{"formula": "amorphous InGaZnO4", "case": "In atom (with a share of the trapped electrons; neighbours O at 2.11, 2.12, 2.19 and 2.36 Å; nearest metal In at 3.07 Å; 1.75 Å from the defect) at an O vacancy (charge 0; the missing O was bonded to 3 In and 1 Ga; nearest metals In at 1.8 Å, In at 2.0 Å, In at 2.2 Å, Ga at 2.4 Å and Ga at 3.3 Å)", "xc": "r²SCAN ΔSCF", "remark": "not checked against measurements; a learned potential made the glass", "In 3d BE shift vs. mean In BE of the defect-free film [eV]": -0.25}